First-principles data

tetragonal LaMnGa6 (P4/mmm) by DFT-r2SCAN -> single-crystal elastic constant C11 119 GPa, single-crystal elastic constant C12 35.0 GPa, single-crystal elastic constant C13 64.2 GPa, single-crystal elastic constant C33 109 GPa, single-crystal elastic constant C66 37.1 GPa
BaPd2GeAs (I4/mmm) by DFT-r2SCAN -> single-crystal elastic constant C11 132 GPa, single-crystal elastic constant C12 58.4 GPa, single-crystal elastic constant C13 60.7 GPa, single-crystal elastic constant C33 115 GPa, single-crystal elastic constant C44 44.5 GPa, single-crystal elastic constant C66 27.1 GPa
monoclinic Ti2V5Mo4 (C2/m) by DFT-r2SCAN -> single-crystal elastic constant C46 13.0 GPa
cubic La6Ga2ON (Fm-3m) by r²SCAN+rVV10 -> single-crystal elastic constant C11 146 GPa, single-crystal elastic constant C12 37.3 GPa, single-crystal elastic constant C44 37.5 GPa
Cu2Se3O6 (P-1) by r²SCAN+rVV10 -> single-crystal elastic constant C24 -2.8 GPa, single-crystal elastic constant C25 -5.0 GPa, single-crystal elastic constant C26 -0.6 GPa, single-crystal elastic constant C34 10.5 GPa, single-crystal elastic constant C35 -4.8 GPa, single-crystal elastic constant C36 -3.1 GPa
tetragonal AgIn3P2Te2 (P-4m2) by r²SCAN+rVV10 -> single-crystal elastic constant C11 91.1 GPa, single-crystal elastic constant C12 29.4 GPa, single-crystal elastic constant C13 46.7 GPa, single-crystal elastic constant C33 76.4 GPa, single-crystal elastic constant C44 23.2 GPa, single-crystal elastic constant C66 13.3 GPa
monoclinic Ca2La3Pd2 (C2/m) by DFT-r2SCAN -> single-crystal elastic constant C11 47.4 GPa, single-crystal elastic constant C12 25.5 GPa, single-crystal elastic constant C13 18.1 GPa, single-crystal elastic constant C22 61.7 GPa, single-crystal elastic constant C23 27.6 GPa, single-crystal elastic constant C33 53.2 GPa
monoclinic AgHg2InS4 (Cm) by r²SCAN+rVV10 -> single-crystal elastic constant C44 12.1 GPa, single-crystal elastic constant C55 14.7 GPa, single-crystal elastic constant C66 11.9 GPa, single-crystal elastic constant C15 8.2 GPa, single-crystal elastic constant C25 -0.5 GPa, single-crystal elastic constant C35 1.3 GPa